First-principles data

Compound	Space group	Method	Result
Ba3NiO4	R-3c	r2SCAN, with PBEsol+U's ε∞	highest phonon frequency at Γ with the non-analytical term correction 627 1/cm
Gd2Mo3O12	C2/c	r2SCAN+U, with HSE06's ε∞	highest phonon frequency at Γ with the non-analytical term correction 966 1/cm; largest principal refractive index 2.00